Simulation summary

formula & space group & method & result \\
\hline
Sr6Ga2RuO12 & C2/m & r²SCAN & mean force-constant self-term for Sr 108 N/m; mean force-constant self-term for Ga 256 N/m; mean force-constant self-term for Ru 631 N/m; mean force-constant self-term for O 157 N/m \\
CdZnS2 & Pna21 & r²SCAN & mean force-constant self-term for Cd 97 N/m; mean force-constant self-term for Zn 107 N/m; mean force-constant self-term for S 139 N/m \\
berlinite (aluminium phosphate) & P3₁21 & r²SCAN & mean force-constant self-term for Al 469 N/m; mean force-constant self-term for P 1091 N/m; mean force-constant self-term for O 412 N/m \\
Ag₂Al₇Ca₃ & R-3m & r²SCAN & mean force-constant self-term for Ca 72 N/m; mean force-constant self-term for Ag 73 N/m; mean force-constant self-term for Al 86 N/m \\
AlHfIrMg & F-43m & r²SCAN & mean force-constant self-term for Mg 131 N/m; mean force-constant self-term for Hf 252 N/m; mean force-constant self-term for Ir 163 N/m; mean force-constant self-term for Al 126 N/m \\
Ba₂Ir₃O₈ & C2/m & r²SCAN & mean force-constant self-term for Ba 103 N/m; mean force-constant self-term for Ir 560 N/m; mean force-constant self-term for O 207 N/m \\
Sr2CdWO6 & P21/c & r²SCAN & mean force-constant self-term for Sr 109 N/m; mean force-constant self-term for Cd 152 N/m; mean force-constant self-term for W 594 N/m; mean force-constant self-term for O 190 N/m \\
Li4SnS4 & Pnma & r²SCAN & mean force-constant self-term for Li 38 N/m; mean force-constant self-term for Sn 255 N/m; mean force-constant self-term for S 112 N/m \\
K₂MgSe₄Zn₂ & C2/m & r2SCAN+rVV10 & mean force-constant self-term for K 30 N/m; mean force-constant self-term for Mg 60 N/m; mean force-constant self-term for Zn 96 N/m; mean force-constant self-term for Se 97 N/m \\
Al₂SbTe₄ & P4/nnc & r2SCAN+rVV10 & mean force-constant self-term for Al 131 N/m; mean force-constant self-term for Sb 71 N/m; mean force-constant self-term for Te 101 N/m \\
lithium ferrite (LiFe₅O₈) & P4₃32 & r2SCAN+U & mean force-constant self-term for Li 54 N/m; mean force-constant self-term for Fe 276 N/m; mean force-constant self-term for O 204 N/m \\
BaCu₄O₁₇P₄Ti & P42₁2 & r²SCAN & mean force-constant self-term for Ba 79 N/m; mean force-constant self-term for Cu 229 N/m; mean force-constant self-term for Ti 491 N/m; mean force-constant self-term for P 968 N/m; mean force-constant self-term for O 339 N/m \\